Computed values

With HSEsol, we obtain for C2 Si1 Ti4 (space group Cmcm, orthorhombic) a mean density of states in a window of roughly ±0.4 eV centred on E_F of 0.326 states/eV per atom.
Calculations on Zr substituting for Ca in CaCu4In (space group F-43m) (1 in 4) with rVV10 yield a mean density of states in a window of roughly ±0.4 eV centred on E_F of 0.353 states/eV per atom.
Calculations on the Lu_{Yb} defect in Cr2 Si2 Yb1 (space group I4/mmm, tetragonal) (site fraction 1/5) with PBEsol (remark: doubtful) yield a mean density of states in a window of roughly ±0.4 eV centred on E_F of 2.016 states/eV per atom, a spin polarization around the Fermi energy of 10.38 % and a total magnetic moment per cell of 2.567 μ_B.
Calculations on Hf3 N7 Ti4 (space group R3m, rhombohedral) with rev-vdW-DF2 yield a mean density of states in a window of roughly ±0.4 eV centred on E_F of 0.390 states/eV per atom.